Relaxed structures from a DFT study of these cases:
- bis(cyclopentadienyl)dihydridomolybdenum adsorbed on a full inhibitor layer of acetic acid (bound by AcOH + NH2* → C2H3O2* + NH3; 4.3 per nm²) on amorphous Si3N4 with 4.3 NH2 and 4.3 NH per nm²
- the reaction [C2H3O2]* + MoCp2H2 → H* + [C2H3O2]MoH(C5H5)2 (MoCp2H2 = bis(cyclopentadienyl)dihydridomolybdenum) at a full inhibitor layer of acetic acid (bound by AcOH + NH2* → C2H3O2* + NH3; 4.3 per nm²) on amorphous Si3N4 with 4.3 NH2 and 4.3 NH per nm²
- the reaction N-H* + MoCp2H2 → N-MoH(C5H5)2* + H2 (MoCp2H2 = bis(cyclopentadienyl)dihydridomolybdenum) at a full inhibitor layer of acetic acid (bound by AcOH + NH2* → C2H3O2* + NH3; 4.3 per nm²) on amorphous Si3N4 with 4.3 NH2 and 4.3 NH per nm²
- the reaction N-H* + MoCp2H2 → N-MoH2(C5H5)* + CpH (MoCp2H2 = bis(cyclopentadienyl)dihydridomolybdenum) at a full inhibitor layer of acetic acid (bound by AcOH + NH2* → C2H3O2* + NH3; 4.3 per nm²) on amorphous Si3N4 with 4.3 NH2 and 4.3 NH per nm²
- bis(cyclopentadienyl)dihydridomolybdenum adsorbed on a full inhibitor layer of acetic acid (bound by AcOH + NH2* → C2H3O2* + NH3; 4.3 per nm²), less one molecule per cell, on amorphous Si3N4 with 4.3 NH2 and 4.3 NH per nm²
- the reaction [C2H3O2]* + MoCp2H2 → H* + [C2H3O2]MoH(C5H5)2 (MoCp2H2 = bis(cyclopentadienyl)dihydridomolybdenum) at a full inhibitor layer of acetic acid (bound by AcOH + NH2* → C2H3O2* + NH3; 4.3 per nm²), less one molecule per cell, on amorphous Si3N4 with 4.3 NH2 and 4.3 NH per nm²
- the reaction N-H* + MoCp2H2 → N-MoH(C5H5)2* + H2 (MoCp2H2 = bis(cyclopentadienyl)dihydridomolybdenum) at a full inhibitor layer of acetic acid (bound by AcOH + NH2* → C2H3O2* + NH3; 4.3 per nm²), less one molecule per cell, on amorphous Si3N4 with 4.3 NH2 and 4.3 NH per nm²
- the reaction N-H* + MoCp2H2 → N-MoH2(C5H5)* + CpH (MoCp2H2 = bis(cyclopentadienyl)dihydridomolybdenum) at a full inhibitor layer of acetic acid (bound by AcOH + NH2* → C2H3O2* + NH3; 4.3 per nm²), less one molecule per cell, on amorphous Si3N4 with 4.3 NH2 and 4.3 NH per nm²

They can include metastable forms and reference structures, such as a clean host or a free molecule. Learned potentials proposed many of the starting structures, and made any amorphous part.

A slab (C10H33N41O10Si31), relaxed in r2SCAN+rVV10 with the first 39 atoms held:
125
Lattice="10.7284 0 0 0.5929 10.8538 0 0 0 25" pbc="T T F"
H 2.188 4.547 6
H 5.754 2.33 6.18
H 10.494 4.261 6.169
H 3.997 7.335 6.398
H 6.981 8.052 6.418
H 3.483 2.948 6.589
H 6.258 10.457 6.727
H 5.228 4.859 6.786
Si 1.007 4.577 6.898
H 1.956 8.568 7.009
H 10.335 1.802 7.179
N 3.734 6.919 7.282
Si 5.192 1.868 7.478
N 3.711 2.662 7.536
N 8.811 6.255 7.483
H 2.967 10.382 7.474
N 5.474 0.144 7.553
H 8.732 0.884 7.606
H 11.187 8.916 7.608
N 0.959 6.191 7.706
Si 7.428 7.49 7.714
N 8.138 0.096 7.828
Si 4.791 5.75 7.882
Si 2.231 7.385 7.867
N 10.335 8.554 8.019
N 1.193 3.546 8.275
Si 10.277 6.88 8.401
N 3.258 10.443 8.433
Si 10.619 2.415 8.501
N 6.178 6.616 8.522
Si 6.697 0.455 8.707
N 6.376 2.136 8.839
Si 2.889 3.427 8.774
Si 9.291 9.658 8.783
Si 8.696 4.95 8.914
N 7.897 8.588 8.904
N 9.094 3.269 8.985
N 3.942 4.813 9.137
N 2.371 7.853 9.543
Si 2.266 0.795 9.617
N 0.546 1.149 9.572
Si 3.478 9.261 9.639
Si 7.489 3.036 9.84
N 9.789 5.969 9.788
N 7.272 4.748 9.89
N 3.082 2.269 9.994
N 4.978 8.632 9.995
Si 6.626 8.931 10.019
Si 6.415 6.204 10.217
N 7.112 10.532 10.34
N 9.657 10.53 10.295
Si 3.937 5.08 10.829
N 3.418 10.562 10.81
Si 10.532 0.259 10.897
Si 1.99 7.069 11.108
N 6.984 7.621 11.123
N 5.008 6.282 11.241
N 2.321 5.331 11.311
Si 10.041 5.744 11.447
N 7.759 2.485 11.476
Si 8.446 10.293 11.487
Si 3.668 2.447 11.609
N 4.671 3.785 11.63
Si 4.749 7.953 11.633
N 0.978 9.683 11.612
N 0.404 7.038 11.732
N 10.503 4.087 11.772
N 3.063 8.007 12.133
N 4.745 1.246 12.153
N 10.462 1.356 12.282
Si 9.417 2.757 12.256
Si 1.419 4.229 12.339
N 9.009 8.822 12.284
Si 4.358 10.705 12.277
Si 10.675 8.55 12.42
Si 6.439 1.678 12.501
H 5.05 4.072 12.527
N 8.727 6.018 12.511
Si 7.965 7.509 12.499
N 2.221 2.703 12.563
N 5.208 9.273 12.673
N 7.296 0.258 12.854
Si 2.143 9.357 12.86
Si 1.267 1.395 13.205
H 8.535 5.351 13.248
H 6.063 9.411 13.191
N 2.919 10.85 13.313
H 7.759 0.17 13.753
O 9.051 3.211 13.809
O 1.184 4.934 13.83
O 6.268 2.624 13.881
H 3.842 5.895 13.876
O 7.168 7.78 13.942
N 0.875 8.771 13.872
H 3.622 4.217 14.418
H 0.97 8.062 14.591
O 0.808 1.778 14.735
C 3.429 5.26 14.666
O 6.671 5.715 14.654
C 1.961 5.523 14.759
C 6.623 6.913 14.814
O 5.289 0.927 15.004
C 5.711 2.059 14.993
C 8.941 2.65 15.035
O 8.617 1.504 15.214
H 3.906 5.512 15.608
O 1.457 6.246 15.583
H 5.106 8.175 15.568
C 1.613 1.847 15.842
H 5.994 3.979 15.923
H 10.237 4.063 15.95
H 8.533 4.48 16.014
C 5.967 7.621 15.954
H 2.661 0.06 16.107
C 9.238 3.65 16.103
O 2.095 2.892 16.184
C 5.698 2.967 16.18
H 6.65 8.361 16.372
H 1.521 10.743 16.394
C 1.784 0.541 16.548
H 4.701 2.948 16.621
H 5.646 6.915 16.713
H 6.392 2.549 16.911
H 9.157 3.191 17.084
H 1.978 0.715 17.603

A slab (C20H45MoN41O10Si31), relaxed in r2SCAN+rVV10 with the first 39 atoms held:
148
Lattice="10.7284 0 0 0.5929 10.8538 0 0 0 27.5" pbc="T T F"
H 2.188 4.547 6
H 5.754 2.33 6.18
H 10.494 4.261 6.169
H 3.997 7.335 6.398
H 6.981 8.052 6.417
H 3.483 2.948 6.589
H 6.258 10.457 6.727
H 5.228 4.859 6.786
Si 1.007 4.577 6.898
H 1.956 8.568 7.009
H 10.335 1.802 7.178
N 3.734 6.919 7.282
Si 5.192 1.868 7.478
N 3.711 2.662 7.536
N 8.811 6.255 7.483
H 2.967 10.382 7.474
N 5.474 0.144 7.553
H 8.732 0.884 7.605
H 11.187 8.916 7.608
N 0.959 6.191 7.706
Si 7.428 7.49 7.714
N 8.138 0.096 7.828
Si 4.791 5.75 7.882
Si 2.231 7.385 7.867
N 10.335 8.554 8.019
N 1.193 3.546 8.275
Si 10.277 6.88 8.401
N 3.258 10.443 8.433
Si 10.619 2.415 8.501
N 6.178 6.616 8.522
Si 6.697 0.455 8.707
N 6.376 2.136 8.839
Si 2.889 3.427 8.774
Si 9.291 9.658 8.783
Si 8.696 4.95 8.914
N 7.897 8.588 8.904
N 9.094 3.269 8.985
N 3.942 4.813 9.137
N 2.371 7.853 9.543
Si 2.254 0.794 9.615
N 0.534 1.138 9.58
Si 3.47 9.262 9.643
Si 7.487 3.039 9.83
N 9.796 5.978 9.783
N 7.27 4.749 9.885
N 3.081 2.264 9.987
N 4.975 8.644 10.003
Si 6.622 8.941 10.015
Si 6.418 6.211 10.219
N 7.126 10.534 10.35
N 9.669 10.481 10.308
Si 3.937 5.09 10.824
N 3.397 10.563 10.812
Si 10.542 0.214 10.917
Si 1.975 7.094 11.132
N 6.981 7.643 11.128
N 5.008 6.29 11.236
N 2.319 5.343 11.302
Si 10.039 5.753 11.437
N 7.758 2.47 11.457
Si 8.468 10.245 11.504
Si 3.672 2.442 11.595
N 4.67 3.784 11.614
Si 4.745 7.96 11.642
N 10.502 4.082 11.712
N 0.97 9.646 11.668
N 0.399 7.027 11.803
N 4.738 1.239 12.16
Si 9.42 2.757 12.215
N 3.066 8.019 12.15
N 10.453 1.351 12.279
Si 1.409 4.211 12.272
Si 4.335 10.702 12.275
N 8.668 5.97 12.433
N 9.024 8.795 12.375
Si 6.443 1.655 12.47
N 2.215 2.694 12.535
H 5.091 4.073 12.491
Si 7.959 7.486 12.498
Si 10.705 8.529 12.591
N 5.195 9.277 12.701
N 7.3 0.24 12.845
Si 2.124 9.358 12.941
H 8.434 5.252 13.106
H 6.09 9.46 13.137
Si 1.254 1.409 13.211
N 2.317 0.024 13.322
O 9.056 3.324 13.741
H 7.73 0.149 13.756
O 1.176 4.8 13.822
H 3.653 5.63 13.806
O 6.281 2.615 13.851
O 7.2 7.686 13.986
N 0.944 8.748 14.017
H 3.779 3.936 14.259
O 6.355 5.641 14.33
C 3.444 4.916 14.603
H 9.828 6.262 14.556
O 0.702 1.86 14.707
H 10.426 6.66 14.746
H 3.581 7.642 14.698
C 6.644 6.738 14.757
C 1.976 4.833 14.882
O 5.488 0.874 15.044
C 5.855 2.025 14.998
C 8.863 2.813 14.967
O 8.528 1.668 15.148
H 9.151 8.704 15.126
H 3.205 1.767 15.197
H 3.836 10.187 15.423
H 4.003 5.174 15.496
C 3.391 8.024 15.69
H 1.374 10.415 15.733
H 6.048 3.966 15.904
H 10.081 4.24 15.947
H 8.368 4.663 15.852
C 1.185 1.862 15.98
C 9.067 3.842 16.027
O 1.503 4.778 15.996
C 2.669 1.922 16.128
C 9.627 8.833 16.084
C 3.485 9.392 16.057
H 9.275 0.192 16.187
C 5.908 2.927 16.19
C 6.482 7.181 16.174
H 6.133 8.212 16.219
Mo 1.244 8.871 16.28
H 2.889 2.909 16.534
C 10.027 10.075 16.622
H 5.803 6.521 16.707
H 7.466 7.154 16.651
H 6.749 2.593 16.798
H 5.009 2.794 16.785
H 2.713 6.227 16.828
H 9.872 6.731 16.822
C 2.933 7.28 16.789
H 3.005 1.187 16.855
O 0.427 1.893 16.911
H 8.92 3.407 17.01
C 10.029 7.789 16.951
C 3.063 9.511 17.419
C 2.732 8.197 17.863
C 10.701 9.828 17.853
H 3.07 10.404 18.022
C 10.683 8.411 18.061
H 11.088 10.588 18.512
H 2.446 7.926 18.864
H 11.042 7.888 18.931

A slab (C20H43MoN41O10Si31), relaxed in r2SCAN+rVV10 with the first 39 atoms held:
146
Lattice="10.7284 0 0 0.5929 10.8538 0 0 0 27.5" pbc="T T F"
H 2.188 4.547 6
H 5.754 2.33 6.18
H 10.494 4.261 6.169
H 3.997 7.335 6.398
H 6.981 8.052 6.417
H 3.483 2.948 6.589
H 6.258 10.457 6.727
H 5.228 4.859 6.786
Si 1.007 4.577 6.898
H 1.956 8.568 7.009
H 10.335 1.802 7.178
N 3.734 6.919 7.282
Si 5.192 1.868 7.478
N 3.711 2.662 7.536
N 8.811 6.255 7.483
H 2.967 10.382 7.474
N 5.474 0.144 7.553
H 8.732 0.884 7.605
H 11.187 8.916 7.608
N 0.959 6.191 7.706
Si 7.428 7.49 7.714
N 8.138 0.096 7.828
Si 4.791 5.75 7.882
Si 2.231 7.385 7.867
N 10.335 8.554 8.019
N 1.193 3.546 8.275
Si 10.277 6.88 8.401
N 3.258 10.443 8.433
Si 10.619 2.415 8.501
N 6.178 6.616 8.522
Si 6.697 0.455 8.707
N 6.376 2.136 8.839
Si 2.889 3.427 8.774
Si 9.291 9.658 8.783
Si 8.696 4.95 8.914
N 7.897 8.588 8.904
N 9.094 3.269 8.985
N 3.942 4.813 9.137
N 2.371 7.853 9.543
Si 2.262 0.796 9.616
N 0.543 1.144 9.572
Si 3.474 9.262 9.642
Si 7.489 3.038 9.832
N 9.79 5.975 9.787
N 7.273 4.749 9.894
N 3.08 2.271 9.996
N 4.977 8.636 10.002
Si 6.625 8.932 10.019
Si 6.413 6.207 10.216
N 7.117 10.531 10.348
N 9.661 10.511 10.298
Si 3.934 5.088 10.827
N 3.416 10.566 10.808
Si 10.545 0.226 10.898
Si 1.979 7.089 11.121
N 6.993 7.621 11.118
N 5.005 6.288 11.238
N 2.317 5.339 11.309
Si 10.039 5.752 11.446
N 7.757 2.478 11.462
Si 8.46 10.269 11.493
Si 3.668 2.45 11.609
N 4.67 3.788 11.623
Si 4.738 7.957 11.641
N 0.987 9.645 11.599
N 10.491 4.08 11.732
N 0.4 7.033 11.766
N 3.062 8.016 12.145
N 4.738 1.248 12.173
Si 9.418 2.743 12.229
N 10.465 1.344 12.274
Si 1.399 4.222 12.293
N 9.017 8.808 12.328
Si 4.344 10.705 12.276
Si 6.443 1.666 12.48
H 5.089 4.083 12.499
N 8.734 6.013 12.523
Si 7.96 7.498 12.497
Si 10.699 8.544 12.515
N 2.216 2.712 12.56
N 5.2 9.278 12.687
N 7.305 0.253 12.848
Si 2.115 9.366 12.902
H 8.424 5.27 13.136
Si 1.258 1.409 13.216
H 6.069 9.435 13.179
N 2.316 0.02 13.312
H 7.786 0.218 13.741
O 9.044 3.223 13.773
O 1.127 4.847 13.829
H 3.542 5.883 13.842
O 6.292 2.614 13.869
O 7.146 7.717 13.947
N 0.906 8.777 13.941
H 3.768 4.179 14.23
O 6.403 5.651 14.385
C 3.381 5.126 14.613
O 0.727 1.842 14.723
C 6.602 6.79 14.75
H 9.068 9.222 14.696
C 1.921 4.961 14.893
H 3.55 7.885 14.924
C 5.858 2.021 15.014
C 8.888 2.69 15.003
O 5.499 0.868 15.057
O 8.592 1.535 15.191
H 3.246 1.813 15.208
H 9.75 6.635 15.238
H 3.929 5.378 15.515
C 9.38 8.832 15.647
H 3.279 10.436 15.582
H 0.709 10.383 15.819
H 5.963 3.973 15.91
H 10.074 4.169 15.947
H 8.349 4.53 15.884
C 9.748 7.469 15.924
C 3.168 8.243 15.869
C 1.223 1.874 15.989
O 1.445 4.908 16.006
C 2.703 2.027 16.124
C 9.078 3.734 16.051
C 6.319 7.318 16.119
H 5.963 8.346 16.076
C 5.899 2.928 16.202
Mo 0.857 8.774 16.162
C 2.98 9.615 16.206
H 2.876 3.06 16.429
H 5.607 6.68 16.636
H 7.265 7.323 16.668
H 5.04 2.735 16.836
H 6.787 2.658 16.774
C 9.5 9.605 16.826
H 3.069 1.383 16.921
O 0.479 1.845 16.93
C 2.714 7.453 16.929
H 9.314 10.666 16.895
H 8.971 3.304 17.043
H 2.649 6.379 16.963
C 10.135 7.441 17.292
C 2.393 9.679 17.513
H 10.513 6.575 17.813
C 9.972 8.753 17.842
C 2.225 8.329 17.941
H 2.169 10.575 18.069
H 10.215 9.052 18.85
H 1.808 8.011 18.883

A slab (C20H45MoN41O10Si31), relaxed in r2SCAN+rVV10 with the first 39 atoms held:
148
Lattice="10.7284 0 0 0.5929 10.8538 0 0 0 27.5" pbc="T T F"
H 2.188 4.547 6
H 5.754 2.33 6.18
H 10.494 4.261 6.169
H 3.997 7.335 6.398
H 6.981 8.052 6.417
H 3.483 2.948 6.589
H 6.258 10.457 6.727
H 5.228 4.859 6.786
Si 1.007 4.577 6.898
H 1.956 8.568 7.009
H 10.335 1.802 7.178
N 3.734 6.919 7.282
Si 5.192 1.868 7.478
N 3.711 2.662 7.536
N 8.811 6.255 7.483
H 2.967 10.382 7.474
N 5.474 0.144 7.553
H 8.732 0.884 7.605
H 11.187 8.916 7.608
N 0.959 6.191 7.706
Si 7.428 7.49 7.714
N 8.138 0.096 7.828
Si 4.791 5.75 7.882
Si 2.231 7.385 7.867
N 10.335 8.554 8.019
N 1.193 3.546 8.275
Si 10.277 6.88 8.401
N 3.258 10.443 8.433
Si 10.619 2.415 8.501
N 6.178 6.616 8.522
Si 6.697 0.455 8.707
N 6.376 2.136 8.839
Si 2.889 3.427 8.774
Si 9.291 9.658 8.783
Si 8.696 4.95 8.914
N 7.897 8.588 8.904
N 9.094 3.269 8.985
N 3.942 4.813 9.137
N 2.371 7.853 9.543
Si 2.264 0.796 9.613
N 0.543 1.152 9.568
Si 3.479 9.257 9.637
Si 7.493 3.038 9.839
N 9.785 5.968 9.793
N 7.273 4.747 9.889
N 3.072 2.267 10.002
N 4.977 8.628 9.984
Si 6.622 8.93 10.006
Si 6.415 6.203 10.217
N 7.094 10.535 10.34
N 9.642 10.555 10.296
Si 3.94 5.067 10.831
N 3.432 10.567 10.8
Si 10.527 0.271 10.89
Si 2.002 7.063 11.113
N 6.967 7.63 11.116
N 5.008 6.272 11.233
N 2.328 5.327 11.339
N 7.781 2.494 11.479
Si 10.027 5.763 11.462
Si 8.43 10.312 11.486
Si 3.641 2.454 11.627
N 4.678 3.765 11.605
Si 4.778 7.944 11.627
N 0.981 9.688 11.572
N 0.405 7.049 11.719
N 10.505 4.113 11.816
N 3.082 8.017 12.119
N 4.726 1.266 12.236
N 10.472 1.353 12.29
Si 9.437 2.763 12.262
N 9 8.847 12.28
Si 4.359 10.698 12.264
Si 1.424 4.247 12.391
Si 10.667 8.565 12.383
Si 6.432 1.729 12.499
N 8.722 6.058 12.54
Si 7.915 7.543 12.536
N 2.199 2.705 12.599
H 4.875 4.057 12.57
N 5.231 9.277 12.678
Si 2.144 9.347 12.816
N 7.243 0.27 12.861
H 6.181 9.496 12.957
Si 1.278 1.371 13.234
H 8.505 5.387 13.269
N 2.923 10.829 13.292
H 7.829 0.29 13.696
O 9.086 3.181 13.836
H 7.116 7.726 13.755
N 0.874 8.774 13.834
O 6.402 2.593 13.92
O 1.24 4.968 13.87
O 4.578 3.818 14.333
H 4.572 6.207 14.327
H 1.013 7.99 14.474
C 5.481 3.126 14.738
O 0.845 1.711 14.795
H 4.938 7.842 14.888
C 8.935 2.55 15.014
O 8.757 1.354 15.109
C 1.666 5.343 15.088
O 6.895 5.588 15.143
C 4.839 6.798 15.2
H 8.997 7 15.225
H 6.151 9.89 15.226
H 2.607 3.449 15.437
O 1.552 6.492 15.448
H 9.715 9.582 15.624
H 1.706 9.95 15.698
C 6.154 6.339 15.783
H 3.247 10.773 15.784
H 4.039 6.752 15.938
C 0.95 1.187 16.05
H 8.173 4.243 16.007
C 2.162 4.267 15.991
C 8.982 3.516 16.142
H 9.915 4.075 16.084
C 5.641 2.77 16.178
C 9.23 7.475 16.163
C 2.251 10.738 16.223
C 6.297 9.91 16.295
H 4.918 1.979 16.403
H 6.63 2.392 16.406
C 9.624 8.818 16.381
H 7.566 0.28 16.565
H 1.312 3.878 16.556
H 2.875 4.695 16.693
H 5.402 3.636 16.793
O 0.473 1.795 16.973
O 6.417 6.763 16.983
C 7.357 10.569 17.013
H 8.924 3 17.095
H 4.58 8.732 17.071
C 5.427 9.367 17.273
H 2.301 10.519 17.286
C 9.236 6.832 17.446
Mo 7.62 8.427 17.474
H 8.919 5.822 17.645
C 9.886 8.997 17.769
H 10.171 9.927 18.237
C 9.662 7.767 18.423
C 7.126 10.402 18.418
C 5.918 9.652 18.56
H 7.317 7.804 18.999
H 7.709 10.819 19.223
H 9.762 7.58 19.479
H 5.469 9.342 19.489

A slab (C8H31N41O8Si31), relaxed in r2SCAN+rVV10 with the first 39 atoms held:
119
Lattice="10.7284 0 0 0.5929 10.8538 0 0 0 27.5" pbc="T T F"
H 2.188 4.547 6
H 5.754 2.33 6.18
H 10.494 4.261 6.169
H 3.997 7.335 6.398
H 6.981 8.052 6.417
H 3.483 2.948 6.589
H 6.258 10.457 6.727
H 5.228 4.859 6.786
Si 1.007 4.577 6.898
H 1.956 8.568 7.009
H 10.335 1.802 7.178
N 3.734 6.919 7.282
Si 5.192 1.868 7.478
N 3.711 2.662 7.536
N 8.811 6.255 7.483
H 2.967 10.382 7.474
N 5.474 0.144 7.553
H 8.732 0.884 7.605
H 11.187 8.916 7.608
N 0.959 6.191 7.706
Si 7.428 7.49 7.714
N 8.138 0.096 7.828
Si 4.791 5.75 7.882
Si 2.231 7.385 7.867
N 10.335 8.554 8.019
N 1.193 3.546 8.275
Si 10.277 6.88 8.401
N 3.258 10.443 8.433
Si 10.619 2.415 8.501
N 6.178 6.616 8.522
Si 6.697 0.455 8.707
N 6.376 2.136 8.839
Si 2.889 3.427 8.774
Si 9.291 9.658 8.783
Si 8.696 4.95 8.914
N 7.897 8.588 8.904
N 9.094 3.269 8.985
N 3.942 4.813 9.137
N 2.371 7.853 9.543
Si 2.261 0.794 9.616
N 0.54 1.142 9.567
Si 3.48 9.259 9.639
Si 7.496 3.036 9.828
N 9.785 5.973 9.789
N 7.271 4.745 9.885
N 3.079 2.266 9.997
N 4.977 8.628 10
Si 6.628 8.924 10.019
Si 6.419 6.203 10.217
N 7.099 10.531 10.349
N 9.645 10.517 10.307
Si 3.933 5.083 10.827
N 3.417 10.563 10.809
Si 10.523 0.256 10.896
Si 1.985 7.08 11.114
N 6.995 7.616 11.11
N 5.011 6.277 11.245
N 2.319 5.342 11.315
N 7.783 2.474 11.449
Si 10.03 5.76 11.451
Si 8.429 10.295 11.506
Si 3.654 2.445 11.619
N 4.659 3.778 11.615
Si 4.755 7.947 11.639
N 0.969 9.686 11.626
N 0.395 7.052 11.736
N 10.505 4.105 11.774
N 3.065 8.016 12.138
N 4.735 1.251 12.208
Si 9.425 2.769 12.241
N 10.459 1.362 12.267
Si 1.419 4.241 12.346
N 8.982 8.833 12.33
Si 4.352 10.695 12.274
Si 10.654 8.558 12.434
Si 6.446 1.719 12.481
H 5.058 4.056 12.505
N 8.712 6.019 12.52
Si 7.912 7.508 12.547
N 2.207 2.706 12.566
N 5.22 9.269 12.685
N 7.264 0.278 12.878
Si 2.135 9.354 12.872
H 6.13 9.451 13.087
Si 1.261 1.394 13.202
H 8.638 5.379 13.302
N 2.92 10.848 13.319
H 7.843 0.29 13.717
O 6.334 2.809 13.724
O 9.081 3.218 13.807
O 1.203 4.937 13.843
H 3.878 5.694 13.822
H 7.088 7.592 13.773
N 0.867 8.771 13.882
H 3.576 4.129 14.615
H 0.962 8.063 14.602
O 0.722 1.689 14.727
C 3.449 5.208 14.704
C 1.993 5.532 14.769
H 4.46 1.236 14.978
C 8.966 2.647 15.026
C 5.96 2.737 15.041
O 8.581 1.514 15.191
H 6.091 0.622 15.291
C 5.396 1.435 15.505
H 3.96 5.566 15.592
O 1.487 6.268 15.578
O 6.099 3.717 15.719
C 1.46 1.681 15.878
H 10.25 4.117 15.889
O 2.425 2.383 16.02
C 9.31 3.611 16.111
H 8.525 4.37 16.146
H 1.669 10.566 16.489
H 5.195 1.492 16.571
C 0.906 0.722 16.874
H 10.553 0.837 16.944
H 9.347 3.103 17.07
H 1.388 0.842 17.838

A molecule (C12H14MoO2), relaxed in r2SCAN+rVV10:
29
C12H14MoO2
C -1.465 -3.454 -0.55
C -0.743 -2.138 -0.763
O -0.788 -1.375 0.299
O -0.196 -1.864 -1.821
H -2.505 -3.267 -0.279
H -1.015 -3.992 0.285
H -1.418 -4.059 -1.451
Mo 0.125 0.527 0.335
C 1.749 -0.18 1.841
C 1.906 -1.002 0.705
C 2.197 -0.206 -0.42
C 2.252 1.153 0.038
C 1.967 1.178 1.441
H 1.51 -0.515 2.836
H 1.715 -2.063 0.678
H 2.332 -0.562 -1.427
H 2.526 2.003 -0.563
H 1.991 2.035 2.094
C -0.85 2.55 0.345
C -0.203 2.352 -0.916
C -0.873 1.293 -1.616
C -1.937 0.872 -0.795
C -1.931 1.613 0.407
H -0.627 3.309 1.077
H 0.611 2.94 -1.304
H -0.614 0.879 -2.576
H -2.581 0.032 -1
H -2.62 1.496 1.226
H -0.515 0.445 1.874

A molecule (C12H14MoO2), relaxed in r2SCAN+rVV10:
29
C12H14MoO2
C -1.999 -3.067 -0.986
C -1.087 -1.857 -1.038
O -0.978 -1.274 0.128
O -0.539 -1.504 -2.072
H -2.065 -3.532 -1.966
H -2.992 -2.767 -0.647
H -1.622 -3.784 -0.255
Mo 0.216 0.443 0.405
C 1.748 -0.738 1.691
C 1.754 -1.368 0.427
C 2.135 -0.441 -0.562
C 2.406 0.797 0.113
C 2.161 0.622 1.512
H 1.483 -1.2 2.627
H 1.404 -2.368 0.232
H 2.189 -0.633 -1.62
H 2.791 1.689 -0.351
H 2.329 1.341 2.296
C -0.448 2.554 0.778
C 0.137 2.477 -0.526
C -0.696 1.655 -1.356
C -1.793 1.258 -0.568
C -1.653 1.782 0.736
H -0.101 3.143 1.612
H 1.021 2.999 -0.85
H -0.52 1.37 -2.38
H -2.557 0.564 -0.877
H -2.335 1.629 1.555
H -0.388 0.21 1.943

A slab (C18H44MoN42O8Si31), relaxed in r2SCAN+rVV10 with the first 39 atoms held:
144
Lattice="10.7284 0 0 0.5929 10.8538 0 0 0 27.5" pbc="T T F"
H 2.188 4.547 6
H 5.754 2.33 6.18
H 10.494 4.261 6.169
H 3.997 7.335 6.398
H 6.981 8.052 6.417
H 3.483 2.948 6.589
H 6.258 10.457 6.727
H 5.228 4.859 6.786
Si 1.007 4.577 6.898
H 1.956 8.568 7.009
H 10.335 1.802 7.178
N 3.734 6.919 7.282
Si 5.192 1.868 7.478
N 3.711 2.662 7.536
N 8.811 6.255 7.483
H 2.967 10.382 7.474
N 5.474 0.144 7.553
H 8.732 0.884 7.605
H 11.187 8.916 7.608
N 0.959 6.191 7.706
Si 7.428 7.49 7.714
N 8.138 0.096 7.828
Si 4.791 5.75 7.882
Si 2.231 7.385 7.867
N 10.335 8.554 8.019
N 1.193 3.546 8.275
Si 10.277 6.88 8.401
N 3.258 10.443 8.433
Si 10.619 2.415 8.501
N 6.178 6.616 8.522
Si 6.697 0.455 8.707
N 6.376 2.136 8.839
Si 2.889 3.427 8.774
Si 9.291 9.658 8.783
Si 8.696 4.95 8.914
N 7.897 8.588 8.904
N 9.094 3.269 8.985
N 3.942 4.813 9.137
N 2.371 7.853 9.543
Si 2.257 0.795 9.614
N 0.536 1.139 9.564
Si 3.481 9.261 9.635
Si 7.494 3.033 9.836
N 9.802 5.959 9.786
N 7.27 4.74 9.884
N 3.077 2.266 9.994
N 4.977 8.64 10.028
Si 6.637 8.916 10.036
Si 6.421 6.198 10.213
N 7.104 10.528 10.343
N 9.642 10.512 10.319
Si 3.932 5.096 10.828
N 3.411 10.561 10.808
Si 10.521 0.263 10.901
Si 1.96 7.078 11.108
N 7.05 7.583 11.077
N 5.01 6.293 11.238
N 2.305 5.347 11.282
Si 10.033 5.746 11.45
N 7.762 2.464 11.461
Si 8.423 10.315 11.515
Si 3.666 2.458 11.607
N 4.659 3.801 11.636
Si 4.697 7.943 11.641
N 0.961 9.673 11.602
N 11.103 7.06 11.745
N 10.527 4.102 11.8
N 4.744 1.262 12.169
N 3.03 7.999 12.154
N 10.483 1.36 12.274
Si 9.416 2.779 12.311
Si 1.441 4.233 12.314
Si 4.374 10.71 12.252
Si 10.631 8.57 12.434
N 8.945 8.841 12.382
Si 6.443 1.718 12.48
N 8.717 5.995 12.506
Si 7.929 7.471 12.504
N 2.229 2.706 12.566
H 4.9 4.109 12.575
N 5.271 9.287 12.603
Si 2.13 9.373 12.846
N 7.382 0.371 12.885
Si 1.279 1.398 13.197
H 8.63 5.319 13.266
N 2.935 10.846 13.31
H 5.598 9.172 13.552
O 6.256 2.728 13.825
O 1.286 4.946 13.848
O 6.92 7.51 13.85
H 7.875 10.715 13.753
N 9.008 3.306 13.886
N 0.845 8.843 13.869
O 3.476 5.15 14.271
H 8.336 2.789 14.43
H 9.809 3.528 14.468
C 2.317 5.34 14.593
O 0.77 1.838 14.703
H 0.861 8.328 14.735
H 9.799 0.099 15.039
C 5.75 2.223 14.974
O 5.449 1.057 15.096
C 7.049 6.918 15.061
H 8.634 8.967 15.201
H 4.998 6.469 15.336
O 8.061 6.379 15.433
H 4.857 3.985 15.717
C 9.034 0.015 15.792
H 3.136 0.944 15.754
H 0.895 6.411 15.796
C 5.783 7.034 15.849
C 1.323 2.063 15.923
C 1.904 6.009 15.867
H 5.462 8.077 15.887
C 8.697 9.795 15.887
C 5.62 3.267 16.033
H 6.558 3.819 16.13
H 2.623 6.786 16.123
H 1.76 0.051 16.394
C 2.268 1.019 16.412
O 0.98 3.038 16.543
H 1.899 5.251 16.654
H 0.567 9.503 16.794
C 8.795 0.919 16.853
H 5.928 6.644 16.854
H 5.341 2.808 16.977
C 7.87 10.057 17.028
H 9.362 1.815 17.055
H 2.576 1.259 17.426
H 9.814 6.695 17.443
H 7.035 9.461 17.356
C 7.715 0.425 17.635
Mo 9.936 9.684 17.778
C 10.007 7.44 18.198
H 1.494 7.682 18.161
H 10.394 0.013 18.358
H 7.282 0.909 18.495
C 0.545 7.947 18.597
H 7.969 7.874 19.013
C 9.028 8.072 19.032
C 11.086 8.879 19.645
C 9.695 8.973 19.926
H 1.136 9.44 20.134
H 9.245 9.568 20.702
